Formula  Space group  Theory  dE_g/dP [meV/GPa]  Calculated bandgap volume deformation potential α_V [eV]  Calculated logarithmic volume derivative of the minimum direct bandgap [eV]  K [GPa]
Ge3SiTe4  Pmn21  r2SCAN+rVV10  -178  6.36  6.39  35.8